Simulation summary

Crystal	Symmetry	System	Method	Lowest optical phonon frequency at Γ (imaginary shown as negative) [cm⁻¹]	Mean electronic dielectric constant ε$_{∞}$	n$_{avg}$ (long-wavelength limit, mean over directions)
KLiSe	P4/nmm	+1.6% uniaxial strain along [100]	PBEsol	90.48	4.119	2.030